Relaxed structures from a DFT study of these cases:
- C on O's site with added H near the interface of amorphous SiO2 on amorphous InGaZnO4
- C on O's site near the interface of amorphous SiO2 on amorphous InGaZnO4

They can include metastable forms and reference structures, such as a clean host or a free molecule. Learned potentials proposed many of the starting structures, and made any amorphous part.

A periodic cell (CGa20In20O149Si35Zn20, charge +5, net moment 1 μB), relaxed in r2SCAN:
245
Lattice="11 0 0 0 11 0 0 0 26.3236" pbc="T T T"
Si 9.242 10.12 0.11
O 7.568 10.049 0.177
O 6.553 1.881 0.337
O 4.449 10.301 0.371
Zn 0.375 5.709 0.537
O 4.443 3.703 0.628
O 1.464 7.392 0.555
Ga 6.138 0.152 0.707
O 9.751 0.574 0.663
Zn 8.571 2.156 0.667
O 1.8 2.426 0.699
O 1.676 10.324 0.716
In 5.314 5.777 0.943
O 9.485 5.916 1.111
O 9.906 9.003 1.104
O 6.674 7.406 1.173
In 0.682 0.908 1.652
Ga 0.758 8.713 1.821
Zn 2.781 3.692 1.903
In 8.644 7.532 2.003
O 0.953 4.75 2.223
O 8.97 3.115 2.271
Zn 4.334 9.633 2.364
O 6.042 10.948 2.508
O 4.294 5.532 2.705
O 2.41 8.617 2.767
Ga 10.547 3.709 2.935
O 3.329 0.149 3.143
O 10.713 7.548 3.123
O 0.429 10.335 3.15
O 6.027 2.978 3.157
O 0.419 2.119 3.379
Zn 3.426 7.113 3.412
O 3.302 3.025 3.62
In 4.873 1.375 3.737
Zn 7.816 2.571 3.686
Ga 5.41 4.556 3.822
Zn 0.633 5.986 3.841
O 4.904 8.38 3.778
O 8.057 8.58 3.803
O 6.98 5.656 4.011
Ga 2.11 10.095 3.999
Zn 7.224 10.361 3.951
O 8.467 0.81 4.419
Zn 6.463 7.458 4.353
O 10.191 4.653 4.561
In 10.606 0.666 4.717
O 2.312 6.276 4.797
In 9.896 8.305 4.905
Ga 2.5 2.301 5.063
O 5.729 10.932 5.254
O 1.766 0.655 5.397
O 2.582 9.13 5.543
O 7.296 3.177 5.641
O 4.804 4.772 5.576
Zn 4.673 9.168 5.59
In 8.163 5.157 5.652
O 4.295 2.091 5.843
O 10.666 9.906 5.899
Ga 3.038 5.059 5.995
O 0.18 7.041 6.12
O 1.894 3.61 6.31
Zn 10.845 3.773 6.259
O 10.229 1.926 6.37
O 8.599 7.256 6.362
Ga 1.917 7.602 6.38
O 5.902 7.769 6.395
In 8.079 1.328 6.474
Ga 5.601 3.451 6.748
Ga 4.877 0.652 6.87
Ga 7.424 8.493 7.207
O 8.043 10.257 7.198
In 1.98 10.515 7.209
O 9.457 4.836 7.329
O 3.117 6.404 7.289
O 4.312 9.998 7.419
O 6.189 1.709 7.64
O 6.7 4.908 7.607
Zn 5.186 6.335 7.646
Ga 10.177 6.636 7.645
Zn 9.904 9.842 7.708
O 4.196 3.925 8.078
O 1.702 8.572 8.071
O 3.03 1.158 8.169
Zn 10.541 1.712 8.37
O 8.609 2.225 8.416
Ga 2.603 2.958 8.371
Ga 8.118 4.083 8.599
O 0.274 10.918 8.551
O 9.669 8.135 8.692
O 0.488 5.912 8.757
O 0.814 3.128 8.855
O 6.87 8.329 8.999
In 2.224 6.924 9.342
In 5.054 9.273 9.264
Ga 6.996 1.385 9.403
O 4.428 6.987 9.548
O 5.595 0.264 9.933
O 6.854 3.274 9.935
Zn 5.011 3.793 9.9
Zn 1.121 9.778 9.902
Ga 0.101 4.481 9.951
O 9.162 4.79 10.059
O 3.284 9.736 10.203
In 3.519 0.8 10.316
O 3.301 2.863 10.326
In 8.466 8.004 10.336
O 8.302 0.939 10.691
O 1.459 5.312 11.049
O 1.478 8.183 11.014
Ga 5.309 6.613 11.147
O 1.48 0.323 11.159
O 10.515 2.994 11.321
O 7.135 6.544 11.325
In 8.367 2.842 11.519
O 4.751 4.909 11.622
O 9.708 6.892 11.732
Zn 2.698 4.062 11.755
Ga 0.631 1.708 11.859
Ga 8.554 5.462 11.864
O 5.019 8.322 11.947
O 8.101 9.159 12.082
In 2.995 9.144 12.248
O 5.97 2.239 12.252
Zn 8.18 0.09 12.355
In 0.706 6.855 12.404
O 3.997 0.208 12.526
Ga 6.412 9.054 12.835
O 1.912 2.544 12.931
Si 5.348 0.994 13.105
O 2.671 7.244 13.339
O 8.495 1.762 13.442
In 5.173 3.794 13.415
O 10.637 8.723 13.405
O 6.427 10.822 13.358
Zn 8.927 7.795 13.546
O 10.793 0.717 13.663
O 3.302 4.641 13.858
O 0.639 5.399 13.945
O 1.739 10.095 13.898
O 8.965 5.737 13.983
In 2.688 0.966 14.13
Si 0.118 10.057 14.16
O 4.66 1.845 14.344
Si 3.426 6.222 14.327
O 5.069 6.452 14.311
Si 9.751 1.85 14.438
O 7.008 8.158 14.367
O 10.303 3.379 14.488
Zn 1.616 3.721 14.531
Si 10.247 5.036 14.696
O 6.791 3.963 14.945
O 4.483 8.905 15.026
Si 5.667 7.728 15.179
O 10.246 10.014 15.543
O 1.989 2.2 15.718
O 3.043 6.233 15.887
O 9.623 1.434 15.976
C 7.103 4.389 15.999
O 10.472 5.401 16.243
O 2.834 10.883 16.233
Si 4.1 9.835 16.363
O 5.394 10.742 16.496
Si 9.448 10.949 16.646
O 5.889 7.393 16.73
O 4.364 4.066 16.94
O 7.859 10.834 16.864
Si 2.391 1.32 17.04
O 7.46 4.793 17.006
Si 3.315 5.313 17.22
O 6.232 2.006 17.413
Si 6.472 0.377 17.508
O 1.81 4.779 17.547
O 3.866 8.813 17.565
Si 0.263 5.37 17.675
O 3.673 1.766 17.878
Si 4.894 2.82 17.908
O 1.179 1.188 18.036
Si 4.905 7.64 18.045
O 10.136 10.665 18.054
O 4.076 6.269 18.283
O 0.379 6.872 18.269
O 10.386 4.385 18.574
Si 10.965 0.693 18.991
O 6.209 10.82 19.002
O 9.968 1.912 19.327
O 5.768 8.201 19.282
O 5.203 3.372 19.37
O 2.372 7.939 19.744
Si 0.875 7.304 19.762
Si 10.195 3.422 19.859
Si 5.665 9.677 20.036
O 0.54 10.977 20.286
O 2.971 4.251 20.395
O 10.917 8.417 20.439
O 4.087 9.841 20.376
O 0.906 5.953 20.638
O 0.551 3.394 20.735
O 8.921 3.934 20.712
Si 4.537 3.998 20.701
O 5.233 5.427 20.998
Si 3.108 8.702 20.987
Si 1.57 4.571 21.134
Si 0.458 9.71 21.282
O 6.452 9.733 21.427
O 3.908 7.607 21.869
O 1.942 9.397 21.856
O 4.715 3.014 21.963
Si 4.917 6.408 22.243
Si 8.604 3.945 22.296
O 10.511 10.06 22.512
O 7.267 3.111 22.61
O 1.794 4.691 22.717
O 6.322 7.045 22.684
O 5.794 0.865 22.873
O 8.441 5.462 22.892
O 8.77 8.141 22.919
Si 6.488 10.41 22.922
Si 5.833 2.461 22.996
O 9.917 3.362 23.034
O 8.06 10.68 23.221
Si 7.809 6.901 23.268
O 4.262 5.482 23.43
Si 9.258 9.625 23.394
Si 2.787 4.994 23.939
O 5.826 9.513 24.085
O 5.454 2.883 24.518
Si 10.378 3.356 24.581
O 0.537 2.238 24.761
O 2.773 3.622 24.821
O 2.253 6.274 24.786
O 7.642 6.897 24.901
O 9.7 9.686 24.955
O 2.738 9.021 25.126
O 2.81 0.854 25.183
O 10.746 4.84 25.183
Si 2.032 2.296 25.401
O 8.974 3.091 25.394
Si 2.671 7.508 25.746
In 6.204 8.342 25.671
In 8.589 5.197 25.759
Si 2.912 10.416 25.961
Si 5.713 3.191 26.074
O 4.24 7.259 26.228
O 6.68 4.515 26.269

A periodic cell (CGa20In20O149Si35Zn20, charge -1, net moment 1 μB), relaxed in r2SCAN:
245
Lattice="11 0 0 0 11 0 0 0 26.3236" pbc="T T T"
O 6.868 4.54 0.01
Si 9.307 10.071 0.093
O 4.745 10.296 0.066
O 7.612 9.958 0.155
O 9.74 0.547 0.422
O 6.712 1.885 0.407
O 1.539 7.473 0.524
Zn 8.834 2.149 0.638
O 4.631 3.745 0.58
Zn 0.435 5.781 0.609
Ga 6.282 0.148 0.737
O 2.16 2.499 0.742
O 2.097 10.429 0.818
In 5.397 5.795 0.94
O 9.528 6.032 0.993
O 6.626 7.476 1.161
O 9.989 9.035 1.168
In 8.622 7.575 1.913
Ga 0.933 8.715 1.917
Zn 2.999 3.877 1.998
In 1.916 0.998 2.218
O 9.046 3.236 2.206
O 1.065 4.729 2.201
O 6.084 10.767 2.499
O 4.319 5.394 2.692
Zn 4.653 9.36 2.733
O 2.735 8.448 2.836
Ga 10.698 3.605 2.883
O 10.969 7.469 3.084
O 0.756 10.235 3.146
O 6.017 2.831 3.165
O 0.443 1.996 3.314
O 3.538 10.92 3.329
O 3.148 2.527 3.451
Zn 7.877 2.485 3.516
O 8.173 8.543 3.687
Ga 5.586 4.503 3.793
Zn 3.684 6.986 3.764
O 7.046 5.622 3.913
Zn 0.808 5.905 3.933
Zn 7.429 10.286 3.893
In 5.062 1.193 4.025
Ga 2.269 9.836 4.163
O 8.577 0.82 4.254
O 5.162 8.199 4.277
O 10.386 4.519 4.516
In 10.665 0.608 4.682
In 9.975 8.174 4.796
O 2.442 6.117 4.931
Zn 6.854 7.39 4.907
Ga 2.603 2.204 5.195
O 6.176 10.869 5.292
O 1.786 0.555 5.397
In 8.425 4.931 5.398
O 4.806 4.579 5.454
O 7.315 3.142 5.573
O 2.692 8.995 5.707
O 10.612 9.828 5.763
O 4.303 1.881 5.93
O 8.618 6.949 5.854
Zn 5.057 9.294 6
O 0.217 6.986 6.089
O 10.128 1.875 6.31
O 1.908 3.559 6.274
Ga 3.199 4.986 6.291
In 7.955 1.245 6.391
Zn 10.914 3.661 6.37
Ga 1.908 7.528 6.53
Ga 5.666 3.509 6.76
O 6.258 7.934 6.955
O 9.476 4.764 7.292
In 2.075 10.483 7.264
O 3.042 6.394 7.44
O 8.227 10.49 7.447
Ga 10.039 6.613 7.516
O 6.188 1.837 7.645
O 4.283 10.139 7.593
Ga 4.578 0.951 7.703
O 6.641 4.911 7.662
Zn 10.096 9.817 7.654
O 4.045 3.918 7.889
Ga 7.554 8.839 7.899
O 2.812 1.272 8.221
O 1.587 8.611 8.165
Zn 10.403 1.653 8.338
O 9.252 8.116 8.278
O 0.387 0.013 8.414
Ga 2.436 3.047 8.436
Zn 5.726 6.617 8.418
O 8.534 2.204 8.49
Ga 8 4.026 8.624
O 0.59 3.255 8.695
O 0.404 6.136 8.756
In 2.33 6.949 9.407
Ga 6.892 1.446 9.492
O 4.381 7.639 9.481
O 6.89 9.116 9.606
O 5.106 0.693 9.708
Ga 10.807 4.658 9.661
In 4.805 9.595 9.836
O 6.671 3.305 9.925
Zn 4.889 4.109 9.863
O 8.973 4.952 9.918
Zn 0.955 9.631 9.961
O 3.173 3.056 10.217
O 6.326 6.164 10.443
O 3.558 5.555 10.564
O 2.845 10.135 10.732
O 10.299 10.344 10.693
In 3.14 1.143 10.914
O 7.747 0.694 10.972
In 8.43 9.483 10.952
O 1.43 8.007 11.064
Ga 7.979 5.911 11.236
O 9.808 2.617 11.322
O 0.645 4.967 11.261
Ga 4.804 6.74 11.369
Ga 10.524 0.935 11.636
Zn 2.475 4.264 11.559
O 9.054 7.359 11.6
O 1.245 1.586 11.843
In 7.789 2.772 11.829
O 4.739 8.539 12.028
O 5.737 2.579 12.31
In 0.207 6.864 12.325
Zn 10.8 3.772 12.602
O 7.617 4.729 12.596
In 2.646 8.993 12.741
O 7.567 9.34 12.867
O 3.622 1.191 12.976
O 4.569 5.729 13.079
O 9.88 0.089 13.212
Zn 7.868 0.228 13.408
O 2.219 6.919 13.383
O 5.912 0.15 13.537
Si 5.13 1.592 13.476
O 2.431 4.203 13.455
O 10.632 8.531 13.477
O 10.404 5.412 13.587
Zn 8.663 7.927 13.641
Ga 5.691 9.232 13.568
O 1.368 10.45 13.776
O 8.205 2.091 13.915
Si 3.105 5.639 13.897
In 1.819 1.714 13.956
In 6 4.281 13.961
Si 10.822 10.018 14.028
O 10.862 2.557 14.104
O 3.902 9.404 14.469
O 6.112 7.895 14.682
O 5.177 2.533 14.762
Si 9.441 2.531 14.899
Si 9.778 5.475 15.108
C 8.611 6.819 15.201
O 9.094 4.02 15.405
O 3.36 5.664 15.496
O 6.259 5.385 15.592
O 10.242 10.077 15.554
Si 6.876 6.866 15.673
O 2.175 2.015 15.902
O 0.062 5.591 16.104
Si 3.967 9.726 16.07
O 9.608 1.553 16.175
O 5.292 10.642 16.257
Si 9.419 0.007 16.593
O 2.666 10.527 16.601
O 7.825 10.719 16.552
Si 3.549 5.114 17.009
Si 2.451 1.057 17.137
O 4.41 3.767 17.054
O 4.153 8.47 17.058
O 6.592 7.388 17.202
Si 6.429 0.18 17.25
O 6.291 1.787 17.409
O 2.065 4.859 17.644
Si 0.556 5.438 17.608
Si 4.951 2.552 17.934
Si 5.154 7.516 17.902
O 3.759 1.461 18.026
O 4.321 6.138 18.005
O 9.968 10.747 18.086
O 1.221 1.101 18.19
O 0.549 6.931 18.267
O 10.555 4.498 18.489
O 6.31 10.545 18.744
Si 10.896 0.719 18.99
O 9.995 2.029 19.321
O 5.342 3.11 19.418
O 5.54 8.103 19.384
O 2.538 8.097 19.627
Si 1.103 7.341 19.709
Si 10.297 3.544 19.762
Si 5.732 9.627 19.927
O 3.084 3.977 20.446
O 4.225 10.001 20.422
O 0.291 10.985 20.368
O 0.086 8.35 20.472
O 1.3 6.004 20.591
O 0.613 3.483 20.696
Si 4.671 3.852 20.663
O 9.083 4.101 20.714
O 5.206 5.372 20.865
Si 3.248 8.809 20.904
Si 1.735 4.544 21.096
Si 0.527 9.691 21.284
O 6.633 9.78 21.262
O 3.982 7.652 21.793
O 2.07 9.514 21.757
O 4.946 3.022 22.026
Si 4.964 6.404 22.082
Si 8.795 3.941 22.294
O 6.435 6.947 22.434
O 7.523 2.99 22.554
O 10.699 9.859 22.639
O 1.893 4.683 22.698
Si 6.651 10.347 22.794
O 5.992 0.823 22.899
O 8.849 8.02 22.857
Si 6.071 2.421 23.006
O 10.133 3.41 23.029
O 8.492 5.383 23.046
O 8.225 10.577 23.147
Si 7.806 6.86 23.236
O 4.347 5.545 23.344
Si 9.362 9.47 23.405
O 5.977 9.341 23.844
Si 2.893 5.044 23.899
O 5.751 2.891 24.529
Si 10.552 3.424 24.599
O 2.334 6.338 24.721
O 0.723 2.338 24.842
O 2.949 3.689 24.804
O 7.537 6.91 24.846
O 9.696 9.422 24.979
O 2.98 0.913 25.134
O 2.824 9.074 25.087
O 10.89 4.917 25.187
Si 2.235 2.359 25.448
O 9.121 3.156 25.355
In 8.689 5.258 25.64
In 6.149 8.447 25.648
Si 2.735 7.56 25.71
Si 3.145 10.466 25.905
Si 5.933 3.204 26.103
O 4.287 7.257 26.189

A periodic cell (CGa20In20O149Si35Zn20, charge +6), relaxed in HSE06:
245
Lattice="11 0 0 0 11 0 0 0 26.3236" pbc="T T T"
Si 9.218 10.151 0.1
O 7.552 10.093 0.208
O 6.54 1.927 0.342
O 4.418 10.371 0.388
Zn 0.355 5.742 0.525
O 9.746 0.603 0.638
O 4.439 3.75 0.606
O 1.47 7.417 0.567
Ga 6.115 0.203 0.719
Zn 8.559 2.195 0.655
O 1.744 2.447 0.686
O 1.659 10.352 0.72
In 5.317 5.82 0.933
O 9.462 5.936 1.117
O 9.906 9.046 1.093
O 6.694 7.43 1.152
In 0.644 0.936 1.621
Zn 2.836 3.678 1.842
Ga 0.767 8.759 1.799
In 8.656 7.579 1.983
O 0.942 4.772 2.23
O 9.063 2.987 2.333
Zn 4.347 9.726 2.394
O 6.033 0.033 2.523
O 4.358 5.579 2.719
O 2.383 8.675 2.786
Ga 10.547 3.77 2.969
O 10.711 7.601 3.121
O 0.425 10.433 3.128
O 3.329 0.206 3.192
O 6.061 3.012 3.269
Zn 3.439 7.165 3.374
O 0.518 2.196 3.488
O 3.335 3.037 3.586
O 4.917 8.405 3.746
In 4.85 1.438 3.832
Zn 7.84 2.574 3.755
Zn 0.649 6.042 3.804
O 8.075 8.604 3.789
Ga 5.456 4.618 3.852
Zn 7.244 10.402 3.928
Ga 2.102 10.136 4.014
O 7.012 5.691 4.077
Zn 6.48 7.502 4.332
O 8.479 0.83 4.495
O 10.159 4.716 4.574
In 10.577 0.623 4.726
Ga 2.085 2.351 4.678
O 2.32 6.35 4.767
In 9.886 8.284 4.916
O 5.745 10.868 5.215
O 1.766 0.666 5.38
O 4.815 4.826 5.607
O 2.604 9.149 5.556
Zn 4.672 9.156 5.572
In 8.189 5.207 5.702
O 7.393 3.201 5.77
O 4.511 2.13 5.93
Ga 3.006 5.034 5.878
O 10.686 9.877 5.865
O 1.815 3.65 6.01
O 0.195 7.058 6.167
O 10.27 1.956 6.348
Zn 10.852 3.858 6.287
O 8.61 7.295 6.39
Ga 1.942 7.6 6.378
O 5.904 7.786 6.413
In 8.214 1.365 6.587
Ga 5.631 3.466 6.737
Ga 5.073 0.625 6.806
Ga 7.425 8.535 7.203
O 8.113 10.262 7.154
In 2.099 10.548 7.195
O 3.075 6.314 7.276
O 9.475 4.929 7.411
O 4.364 10.053 7.421
Zn 5.152 6.291 7.587
O 6.398 1.559 7.729
O 6.733 4.923 7.65
Ga 10.202 6.71 7.698
Zn 9.961 9.865 7.69
O 1.793 8.572 8.072
O 4.337 3.875 8.177
O 3.021 1.135 8.284
Zn 10.83 1.756 8.268
Ga 2.781 2.932 8.495
O 0.371 10.919 8.504
O 8.966 2.413 8.597
Ga 8.143 4.109 8.591
O 0.985 3.295 8.666
O 9.692 8.201 8.736
O 0.444 6.012 8.902
O 6.882 8.414 8.999
In 5.014 9.219 9.24
In 2.275 6.922 9.343
Ga 6.795 1.258 9.515
O 4.462 6.956 9.552
Zn 1.159 9.699 9.847
Ga 0.283 4.471 9.947
O 6.947 3.151 9.95
Zn 5.108 3.735 10.033
O 5.482 0.162 10.088
O 3.291 9.65 10.214
O 9.229 4.619 10.338
In 8.448 8.138 10.34
In 3.468 0.723 10.374
O 3.342 2.812 10.416
O 8.253 0.613 10.463
In 8.898 2.525 10.852
O 1.51 8.133 11.028
O 1.558 5.29 11.083
O 1.526 0.16 11.219
O 10.89 2.843 11.162
O 7.202 6.506 11.242
Ga 5.359 6.595 11.152
O 4.864 4.89 11.677
O 9.741 7.047 11.743
Zn 2.73 4.012 11.84
Ga 8.672 5.584 11.847
Ga 0.801 1.558 12.004
O 5.037 8.269 11.987
O 8.045 9.196 12.113
O 5.804 2.158 12.209
Zn 8.023 0.173 12.284
In 2.989 9.112 12.259
In 0.747 6.837 12.416
O 3.959 0.093 12.647
Ga 6.369 9.056 12.903
O 8.636 1.917 13.032
O 2.018 2.447 13.05
Si 5.286 0.946 13.138
In 5.197 3.718 13.444
O 2.699 7.224 13.364
O 6.427 10.832 13.403
Zn 8.926 7.97 13.496
O 10.703 8.668 13.467
O 10.767 0.654 13.591
O 8.963 5.412 13.724
O 3.342 4.618 13.865
O 0.654 5.343 13.901
O 1.733 10.088 13.991
Si 9.702 1.829 14.236
Si 0.122 10.03 14.191
In 2.748 0.889 14.31
Si 3.468 6.204 14.34
O 5.102 6.442 14.349
O 4.689 1.796 14.412
O 10.426 3.265 14.445
O 7.031 8.136 14.399
Zn 1.685 3.674 14.62
Si 10.259 4.909 14.587
O 6.79 3.91 14.981
O 4.519 8.884 15.088
Si 5.693 7.702 15.234
O 10.159 10.022 15.499
O 9.303 1.386 15.711
O 2.015 2.154 15.822
O 3.064 6.2 15.888
C 7.076 4.312 16.049
O 10.381 5.347 16.135
O 2.804 10.826 16.349
Si 4.091 9.79 16.433
O 5.338 10.749 16.551
Si 9.332 10.978 16.556
O 5.916 7.351 16.778
O 7.786 10.779 16.907
O 4.296 4.012 16.985
O 7.407 4.711 17.06
Si 2.392 1.284 17.156
Si 3.277 5.288 17.233
O 6.21 1.992 17.468
O 1.737 4.799 17.474
Si 6.426 0.363 17.562
Si 0.178 5.368 17.592
O 3.872 8.743 17.601
O 10.12 10.799 17.917
O 3.686 1.708 17.974
Si 4.871 2.798 17.968
Si 4.915 7.583 18.085
O 1.182 1.236 18.151
O 0.284 6.865 18.199
O 4.059 6.225 18.294
O 10.32 4.387 18.508
Si 10.886 0.739 18.979
O 6.175 10.795 19.045
O 9.888 1.952 19.304
O 5.756 8.167 19.323
O 5.184 3.381 19.409
Si 0.79 7.294 19.698
O 2.28 7.936 19.681
Si 10.137 3.46 19.824
Si 5.612 9.65 20.06
O 4.024 9.808 20.33
O 0.364 10.955 20.264
O 2.927 4.246 20.406
O 10.829 8.391 20.392
O 0.853 5.946 20.571
O 0.494 3.415 20.697
Si 4.492 4.007 20.723
O 8.878 3.985 20.683
Si 3.022 8.688 20.927
O 5.184 5.438 21.001
Si 1.514 4.584 21.114
Si 0.362 9.68 21.243
O 6.359 9.735 21.466
O 3.816 7.598 21.819
O 1.861 9.397 21.782
O 4.668 3.03 21.985
Si 4.84 6.427 22.228
Si 8.552 3.975 22.264
O 10.467 10.013 22.512
O 7.234 3.112 22.568
O 1.72 4.736 22.7
O 6.23 7.075 22.698
O 8.356 5.486 22.848
O 5.752 0.889 22.901
O 8.684 8.157 22.904
Si 6.444 10.438 22.939
Si 5.807 2.484 22.995
O 9.863 3.412 23.02
Si 7.729 6.915 23.241
O 8.023 10.702 23.194
O 4.186 5.503 23.407
Si 9.197 9.628 23.381
Si 2.718 5.022 23.922
O 5.812 9.56 24.131
O 5.461 2.936 24.515
Si 10.334 3.405 24.561
O 0.482 2.278 24.748
O 2.713 3.649 24.808
O 2.221 6.3 24.797
O 7.594 6.9 24.877
O 9.629 9.69 24.944
O 2.732 9.049 25.141
O 2.755 0.88 25.18
O 10.707 4.884 25.166
Si 1.976 2.319 25.378
O 8.945 3.151 25.397
In 8.572 5.251 25.748
Si 2.665 7.533 25.746
In 6.211 8.366 25.67
Si 2.895 10.449 25.964
Si 5.716 3.234 26.067
O 4.232 7.28 26.225
O 6.68 4.549 26.298

A periodic cell (CGa20In20O149Si35Zn20, charge +4), relaxed in HSE06:
245
Lattice="11 0 0 0 11 0 0 0 26.3236" pbc="T T T"
Si 9.187 10.085 0.177
O 7.525 10.018 0.275
O 6.54 1.866 0.369
O 4.416 10.316 0.378
Zn 0.387 5.722 0.514
O 4.445 3.686 0.64
O 1.484 7.397 0.568
Ga 6.098 0.143 0.714
O 9.712 0.553 0.652
Zn 8.544 2.14 0.686
O 1.813 2.364 0.701
O 1.648 10.308 0.693
In 5.31 5.743 0.925
O 9.502 5.933 1.111
O 6.718 7.332 1.159
O 9.889 9.017 1.186
In 0.638 0.889 1.615
Ga 0.763 8.722 1.832
Zn 2.748 3.64 1.902
In 8.654 7.513 2.033
O 8.927 3.196 2.236
O 0.948 4.743 2.201
Zn 4.321 9.67 2.374
O 6.023 10.993 2.518
O 4.364 5.583 2.721
O 2.411 8.649 2.765
Ga 10.518 3.736 2.906
O 3.334 0.184 3.146
O 10.719 7.558 3.143
O 0.435 10.364 3.131
O 6.019 3.037 3.201
O 0.332 2.116 3.293
Zn 3.443 7.145 3.398
O 3.275 3.028 3.625
In 4.859 1.429 3.713
Zn 7.823 2.654 3.692
Zn 0.64 5.984 3.813
O 4.911 8.413 3.768
O 8.073 8.627 3.793
Ga 5.472 4.638 3.852
Zn 7.254 10.439 3.941
Ga 2.099 10.146 3.981
O 7.032 5.726 4.07
O 8.482 0.897 4.402
Zn 6.482 7.53 4.354
O 10.195 4.685 4.54
In 10.61 0.718 4.7
O 2.305 6.32 4.773
In 9.894 8.335 4.9
Ga 2.537 2.362 5.121
O 5.729 10.992 5.216
O 1.763 0.731 5.383
O 2.595 9.202 5.511
O 7.334 3.27 5.644
O 4.816 4.845 5.586
Zn 4.665 9.241 5.558
In 8.177 5.242 5.733
O 10.713 9.938 5.816
O 4.316 2.157 5.852
Ga 3.043 5.128 5.999
O 0.177 7.093 6.137
Zn 10.852 3.847 6.239
O 10.25 1.997 6.349
O 1.893 3.696 6.293
Ga 1.905 7.683 6.308
O 8.614 7.347 6.408
O 5.93 7.87 6.377
In 8.127 1.433 6.464
Ga 4.956 0.718 6.822
Ga 5.615 3.521 6.761
O 8.13 10.344 7.001
O 3.113 6.516 7.231
Ga 7.431 8.636 7.175
In 2.014 10.637 7.198
O 9.511 4.937 7.38
O 4.286 10.121 7.368
O 6.239 1.784 7.599
O 6.737 4.955 7.614
Zn 5.205 6.431 7.58
Zn 9.946 9.905 7.624
Ga 10.212 6.751 7.694
O 4.183 4.008 8.047
O 1.673 8.7 7.989
O 2.953 1.248 8.221
Zn 10.568 1.785 8.37
O 8.632 2.255 8.429
Ga 2.608 3.036 8.448
O 0.27 10.993 8.489
Ga 8.142 4.097 8.637
O 9.719 8.256 8.733
O 0.591 6.097 8.828
O 0.788 3.243 8.872
O 6.929 8.758 8.951
In 2.326 7.184 9.249
In 5.033 9.474 9.238
Ga 6.974 1.457 9.424
O 4.462 7.238 9.367
O 5.49 0.441 9.85
Zn 1.082 9.793 9.848
O 6.865 3.311 9.934
Zn 5.031 3.88 9.862
Ga 0.12 4.644 9.878
O 9.225 4.741 10.079
O 3.244 9.802 10.178
O 3.295 2.961 10.313
In 8.457 8.327 10.344
In 3.434 0.883 10.396
O 8.176 0.927 10.768
O 7.109 6.739 10.778
Ga 5.301 6.82 10.969
O 1.522 8.174 11.007
O 1.358 0.232 11.123
O 1.18 5.114 11.333
O 4.776 5.133 11.377
Ga 8.392 5.669 11.514
O 10.328 2.816 11.626
In 8.19 2.765 11.707
Zn 2.836 4.099 11.821
O 9.591 7.003 11.785
O 4.964 8.405 11.925
Ga 0.466 1.453 12
O 8.023 9.233 12.149
In 2.944 9.285 12.303
O 5.761 2.333 12.388
Zn 8.063 0.128 12.508
O 3.858 0.328 12.464
In 0.624 7.019 12.464
O 7.592 4.496 12.61
O 1.749 2.501 12.87
Zn 0.414 3.947 12.876
Ga 6.319 9.122 12.89
Si 5.148 1.067 13.213
In 5.575 4.244 13.222
O 6.255 10.883 13.33
O 2.635 7.219 13.382
O 10.626 8.845 13.413
O 8.357 1.717 13.637
O 3.495 4.604 13.61
O 10.681 0.764 13.735
Zn 8.922 7.814 13.74
O 0.401 5.551 13.911
O 1.732 10.281 13.938
Si 0.134 10.135 14.232
Si 3.424 6.103 14.264
O 5.084 6.424 14.257
In 2.545 1.306 14.392
O 6.945 8.207 14.36
O 10.056 3.511 14.52
O 4.541 1.636 14.577
Si 9.647 1.929 14.566
O 8.92 6.087 14.562
Si 10.168 5.189 14.92
O 4.444 8.773 15.109
Si 5.67 7.659 15.191
C 6.672 4.097 15.339
O 10.311 10.04 15.624
O 3.106 5.97 15.838
O 9.633 1.462 16.086
O 1.716 1.859 16.132
O 7.34 4.124 16.228
O 10.714 5.316 16.389
Si 4.101 9.658 16.481
O 2.789 10.584 16.502
O 5.411 10.549 16.588
O 6.007 7.256 16.703
Si 9.478 10.954 16.707
O 7.892 10.756 16.812
O 4.362 3.833 16.97
Si 3.399 5.134 17.217
Si 2.367 0.988 17.31
Si 6.514 0.225 17.526
O 6.244 1.834 17.499
O 3.986 8.583 17.655
O 1.938 4.753 17.782
Si 0.407 5.32 17.822
O 3.712 1.537 17.998
Si 4.887 2.624 17.957
Si 5.065 7.443 18.052
O 10.107 10.634 18.131
O 4.256 6.065 18.242
O 0.439 6.844 18.372
O 1.373 0.774 18.534
O 10.453 4.399 18.709
O 6.398 10.628 19.024
Si 10.918 0.57 19.17
O 10.019 1.896 19.291
O 5.925 8.007 19.302
O 5.196 3.246 19.405
O 2.445 7.849 19.795
Si 10.217 3.365 19.905
Si 0.953 7.23 19.852
Si 5.817 9.496 20.024
O 4.244 9.706 20.339
O 2.969 4.087 20.505
O 0.016 8.315 20.588
O 0.107 10.922 20.609
O 8.905 3.818 20.735
Si 4.544 3.87 20.729
O 0.984 5.872 20.709
O 0.529 3.315 20.846
O 5.202 5.321 21.028
Si 3.2 8.659 20.975
Si 1.578 4.469 21.206
Si 0.501 9.613 21.439
O 6.557 9.593 21.443
O 2.078 9.491 21.777
O 3.926 7.555 21.92
O 4.756 2.897 21.996
Si 8.612 3.869 22.311
Si 4.906 6.323 22.253
O 7.287 3.051 22.685
O 6.318 6.939 22.698
O 1.771 4.627 22.793
O 10.759 9.724 22.847
O 5.918 0.769 22.884
O 8.459 5.392 22.869
O 8.763 8.046 22.926
Si 6.638 10.328 22.894
Si 5.871 2.362 23.024
O 9.92 3.304 23.064
O 8.228 10.609 23.118
Si 7.807 6.806 23.258
O 4.253 5.421 23.458
Si 9.317 9.479 23.459
Si 2.786 4.95 23.977
O 6.018 9.466 24.107
O 5.443 2.77 24.541
Si 10.379 3.337 24.601
O 0.531 2.216 24.792
O 2.273 6.231 24.84
O 2.783 3.585 24.866
O 7.652 6.803 24.892
O 2.754 8.995 25.129
O 9.559 9.528 25.055
O 2.791 0.817 25.158
O 10.739 4.819 25.194
Si 2.031 2.257 25.404
O 8.985 3.08 25.428
In 6.288 8.277 25.674
In 8.592 5.157 25.803
Si 2.694 7.491 25.762
Si 2.895 10.396 25.954
Si 5.701 3.158 26.076
O 6.662 4.483 26.243
O 4.264 7.249 26.238
